Simulation summary

We ran DD-RSH-CAM with spin-orbit coupling on defect chalcopyrite ZnGa2Te4 (I-4) and found that its calculated DD-RSH-CAM minimum direct gap minus fundamental gap is 0.24 eV. When Li<sub>3</sub>Ca<sub>2</sub>SbO<sub>6</sub> (Fddd, #70) is calculated with DD-RSH-CAM with spin-orbit coupling, the calculated DD-RSH-CAM minimum direct gap minus fundamental gap is 0.00 eV. When Ag2HgGeS4 (Pc) is calculated with DD-RSH-CAM with spin-orbit coupling, the calculated DD-RSH-CAM minimum direct gap minus fundamental gap is 0.00 eV. When InSiS<sub>3</sub> (P-31m, #162) is calculated with DD-RSH-CAM with spin-orbit coupling, the calculated DD-RSH-CAM minimum direct gap minus fundamental gap is 0.87 eV. We ran DD-RSH-CAM with spin-orbit coupling on monoclinic Sr<sub>2</sub>SiO<sub>4</sub> and found that its calculated DD-RSH-CAM minimum direct gap minus fundamental gap is 0.04 eV. When Ag<sub>2</sub>HgSiS<sub>4</sub> (I-42m, #121) is calculated with DD-RSH-CAM with spin-orbit coupling, the calculated DD-RSH-CAM minimum direct gap minus fundamental gap is 0.20 eV. We ran DD-RSH-CAM with spin-orbit coupling on Hg2GeSe4 (I-4) and found that its calculated DD-RSH-CAM minimum direct gap minus fundamental gap is 0.00 eV. We ran DD-RSH-CAM with spin-orbit coupling on Zr3GeO8 (I-42m) and found that its calculated DD-RSH-CAM minimum direct gap minus fundamental gap is 0.20 eV. We ran DD-RSH-CAM with spin-orbit coupling on In5As3Se3 (Pmm2) and found that its calculated DD-RSH-CAM minimum direct gap minus fundamental gap is 0.00 eV. When BaCa2MgSi2O8 (P-3) is calculated with DD-RSH-CAM with spin-orbit coupling, the calculated DD-RSH-CAM minimum direct gap minus fundamental gap is 0.10 eV. We ran DD-RSH-CAM with spin-orbit coupling on LiSrAs (Pnma) and found that its calculated DD-RSH-CAM minimum direct gap minus fundamental gap is 0.00 eV. When wurtsalt ZnZrN<sub>2</sub> is calculated with DD-RSH-CAM with spin-orbit coupling, the calculated DD-RSH-CAM minimum direct gap minus fundamental gap is 0.64 eV.